Simulation summary

* second TS in the Si-Ge bond-breaking reaction of the SiGe model cluster Si(GeH₃)(OH)₂-GeH₃ with HF₂⁻(aq), no further explicit waters, etchant at 1 mol/L, associative path; at this point: Si-Ge breaks: B3LYP-D4/C-PCM Si-Ge distance (bond to the leaving group) 3.213 Å, magnitude of the imaginary frequency 64 cm-1
* low-density amorphous InGaZnO₄ (5.24 g/cm³), O atom (bonded to 2 In and 1 Ga; 3.11 Å from the defect) at an O vacancy (charge 0; the missing O was bonded to 2 In and 2 Zn; nearest metals In at 1.5 Å, Zn at 2.3 Å, In at 2.3 Å, Zn at 3.3 Å and Ga at 3.4 Å): LAK on r2SCAN geometries (remark: such values missed their lab check; a learned potential made the glass) quadrupole coupling C_Q of ¹⁷O 4.71 MHz
* beta-Ga₂O₃, substitutional N impurity at the O site neighboring a substitutional N impurity at the O site, lowest-energy structure taken separately for each charge: DD-r2SCAN (remark: not checked against measurements) relaxation volume (charge +2, Fermi level at the valence band top) 5.7 Å³, relaxation volume (charge +2, Fermi level at the conduction band bottom) 20.0 Å³, slope of the formation energy with tensile biaxial strain in the (001) plane (charge +2, Fermi level at the valence band top) -34 meV/%, slope of the formation energy with tensile strain under uniaxial stress along [100] (charge +2, Fermi level at the valence band top) 75 meV/%
* polar orthorhombic (Pca21) ZrO2 with Fe on 6.25% of the cation sites and compensating vacancies on 1.56% of the O sites, stress-free, one quasi-random Zr30Fe2O63 cell, uniform polarization reversal with oxygen crossing the cation planes, through Pbcm: HSE06 on r2SCAN+rVV10 geometries computed band gap (at the transition state) 3.80 eV
* SiO₂ film on the Si(001) substrate in model 3, O atom (bonded to 3 Si at 1.76 to 1.88 Å; 2.6 Å from the defect's centre; 1.6 Å into the Si from the interface) at interstitial H (charge +1; 0.5 Å into the amorphous SiO2 from the interface) in a stack: r2SCAN ΔSCF on HSE06 geometries (remark: atoms' shifts narrowly missed their lab check; one small model of the interface; includes a wider rearrangement of the stack; a final state kept from drawing electrons into an empty level; includes this model's interface dipole) core-level O 1s binding-energy shift (relative to the mean line inside the amorphous SiO2 without the defect) 0.53 eV
* Ge, As at an interstitial site, in the lowest-energy configuration along its migration path: DFT (PBEsol) (remark: a rival form or path lies close; the same calculation in r2SCAN missed its lab check) lowest principal value of the elastic dipole (positive if it expands the crystal) (charge +1, Fermi level at the valence band top) 9.4 eV, middle principal value of the elastic dipole (positive if it expands the crystal) (charge +1, Fermi level at the valence band top) 10.3 eV, highest principal value of the elastic dipole (positive if it expands the crystal) (charge +1, Fermi level at the valence band top) 18.1 eV
* rearranged OH-bearing amorphous Al₂O₃ surface at an adsorbed HF coverage of 5.4 nm⁻², removal of one surface atom as AlF3(g), 1.11 nm² surface cell: HSE06//r2SCAN+rVV10 (remark: not checked against measurements; a rebuilt layer, which a real surface needn't reach; an upper bound; one patch of a glass that a learned potential made) removal energy (at the easiest site found, with any ligands taken from the surface) 3.18 eV
* gaseous CFI2, name: fluorodiiodomethyl radical: binary-encounter-Bethe (BEB) theory on Hartree-Fock orbitals with an ωB97M-V threshold (remark: not checked against measurements) peak total electron-impact ionization cross section 12.3 Å², electron energy at the peak of the ionization cross section 63 eV
* the gas-phase addition CrO2Cl2 + HCl → CrO(OH)Cl3: PBE0-D3(BJ) on a saddle from the learned potential OrbMol-v2 (remark: not checked against measurements; DFT didn't confirm this saddle) transition-state electronic energy relative to the separated reactants (singlet path) 109.0 kJ/mol
* splitting of the Si–Si linkage in Si(OH)₃-SiH₃ (a molecular model of silicon) by the combined action of two HF in water, 1 M pre-complexed etchant, +3 explicit H2O, associative route: LC-ωPBE-D3(BJ)/SMD//B3LYP-D4 (remark: this method missed its lab check) Gibbs energy of the reactant complex relative to the separated reactants (25 °C) 25.1 kJ/mol, Gibbs energy of the first transition state relative to the separated reactants (Si-F forms, 25 °C) 63.8 kJ/mol, Gibbs energy of the intermediate relative to the separated reactants (adduct, 25 °C) 36.4 kJ/mol, Gibbs energy of the second transition state relative to the separated reactants (Si-Si breaks and H transfer, 25 °C) 100.0 kJ/mol, Gibbs energy of the product complex relative to the separated reactants (25 °C) -95.3 kJ/mol
* BeO (space group P63mc), inversion domain boundary of the type IDB* on (10-10), under 2% tensile biaxial strain in the plane, repeated every 30 Å: TASK on r2SCAN geometries (remark: not checked against measurements; a shift away from the gap comes only from the repetition) computed band gap narrowing -0.011 eV, valence band edge relative to the perfect crystal's -0.007 eV, conduction band edge relative to the perfect crystal's 0.004 eV
* α-cristobalite SiO2(101) with 4.9 single silanols per nm², O atom (in C7H12HfNO2; bonded to H, O and Hf; donating an H bond to O) of the adsorbed product of the step O-Hf(C5H5)(NMe2)2* + H2O2 → O-Hf(C5H5)(NMe2)(OOH)* + HNMe2 (earlier: HfCp(NMe2)3 binds at O-H and loses NMe2 as HNMe2), coverage 0.61 per nm²: r2SCAN+rVV10 (remark: the product may have lower forms) bond length O-H 1.00 Å, bond length O-O 1.48 Å, bond length O-Hf 2.23 Å, hydrogen-bond length from H to its acceptor (donated to O) 1.62 Å, height above the adsorbate-free surface's top heavy atom 1.9 Å
* F-terminated Si(111), reaction H(g) + F* → HF(g) (abstraction by a radical) at a surface Si atom, 1.15 nm² surface cell: r2SCAN+rVV10 (remark: not checked against measurements) reaction energy (from the separated reactants to the separated products) -0.24 eV
* RuAl (space group #221), Ru self-interstitial, ruthenium split-interstitial pair centered on an ruthenium lattice site, approx. ⟨010⟩-oriented: RPBE + dilute-defect thermodynamics (remark: not checked against measurements; uses lower magnetic states in which it wasn't relaxed) effective (Arrhenius) formation energy at 300 °C (stoichiometric crystal) 5.00 eV, effective (Arrhenius) formation energy at 300 °C (0.2 at.% excess Al) 5.52 eV, effective (Arrhenius) formation energy at 300 °C (0.2 at.% excess Ru) 4.47 eV
* polar orthorhombic (Pca21) ZrO2 with Sc on 6.25% of the cation sites and compensating vacancies on 1.56% of the O sites, clamped to the polar phase's (111) plane at -1% biaxial strain, in its own lowest orientation, one quasi-random Zr30Sc2O63 cell: HSE06 on r2SCAN+rVV10 geometries (remark: not checked against measurements) highest filled level relative to the polar Pca21 film's (aligned at the anions) 0.00 eV, lowest empty level relative to the polar Pca21 film's (aligned at the anions) 0.00 eV
* In-Zn-O in the amorphous phase (In:Zn at. ratio 1:3), Zn atom (bonded to 4 O at 1.94 to 2.08 Å) (the higher in coupling of 2 such), pristine structure from quench run 4: HSE06 on r2SCAN geometries (remark: such values missed their lab check; a learned potential made the glass) quadrupole coupling C_Q of ⁶⁷Zn 28.2 MHz
* hydroxylated bixbyite Y₂O₃(111) (3.1 bridging OH/nm²) after adsorption of 0.5 HF/nm², 1.94 nm² surface cell: r2SCAN+rVV10 mean Bader charge before the modification (surface O bonded to 1 H of the added atoms) -1.46 e, mean Bader charge after the modification (surface O bonded to 1 H of the added atoms) -1.36 e, mean length of the intact back bonds to Y before the modification (surface O bonded to 1 H of the added atoms) 2.216 Å, mean length of the intact back bonds to Y after the modification (surface O bonded to 1 H of the added atoms) 2.464 Å
* the reaction Ir(cod)(Cp)* → Ir(cyclo[CCHCHCHCH])(cod)* + H* on Ir(211), cod: 1,5-cyclooctadiene: rev-vdW-DF2 (remark: this method puts whole depositions too far uphill) reaction energy (each species adsorbed separately) -3.28 eV
* neutral Mo atom interacting with a neutral Bi atom in vacuum, lowest state found, referenced to the free atoms: scalar-relativistic MP2 (remark: not checked against measurements) interaction energy (0.5 Å apart) 3990.4 eV, interaction energy (0.6 Å apart) 2217.6 eV, interaction energy (0.7 Å apart) 1296.1 eV, interaction energy (0.8 Å apart) 772.3 eV, interaction energy (0.9 Å apart) 475.0 eV, interaction energy (1 Å apart) 303.1 eV
* H interstitial in amorphous In-Ga-Zn-O (In:Ga:Zn = 5:1:3), 168-atom cell, configuration 2, Fermi energy at the conduction band edge, ½H₂ reference: DFT (r2SCAN) (remark: a learned potential made the glass; not checked against measurements; includes a lasting rearrangement of the glass) formation energy at the most stable site (charge -1, as a hydroxyl beside two trapped electrons) 0.33 eV
* one additional O atom incorporated in an amorphous Ta₄N₅ matrix, in one cell, at the highest saddle of the easiest endless path, with nearby atoms Ta 1.99, Ta 2.04, Ta 2.18, Ta 2.34 Å away, without zero-point energy: RPBE on rescaled r2SCAN geometries (remark: not checked against measurements; a lower path may have been missed; for H in metallic glasses such barriers are mostly above the measured ones; a learned potential made the glass) activation energy of permeation (per atom, from triplet O2 gas) -0.38 eV
* an isolated pair of neutral He and Mn atoms, lowest electronic state found, relative to the separate atoms: scalar-relativistic CCSD(T) (remark: not checked against measurements) interaction energy (0.25 Å apart) 750.9 eV, interaction energy (0.3 Å apart) 494.8 eV, interaction energy (0.35 Å apart) 336.4 eV, interaction energy (0.4 Å apart) 235.3 eV, interaction energy (0.45 Å apart) 169.5 eV, interaction energy (0.5 Å apart) 125.5 eV
* an isolated pair of neutral Be and K atoms, lowest electronic state found, head-on collision, by centre-of-mass energy: scalar-relativistic Hartree-Fock (remark: not checked against measurements) distance of closest approach (at 1 eV) 2.505 Å, distance of closest approach (at 3 eV) 1.961 Å, distance of closest approach (at 10 eV) 1.345 Å, distance of closest approach (at 30 eV) 1.022 Å, distance of closest approach (at 100 eV) 0.713 Å, distance of closest approach (at 300 eV) 0.4591 Å
* ZnO, substitutional Ge impurity at the Zn site, defects of charge +2 at 1×10²⁰ cm⁻³, 300 K, single-mode relaxation time approximation, no scattering by free electrons or holes: r2SCAN + T-matrix and Boltzmann transport (remark: this method missed its lab check on dopants that give free carriers; the defect's scattering is probably a little low) phonon frequency (below which 50% of the heat is carried) 1.9 THz, phonon mean free path (below which 50% of the heat is carried) 120 nm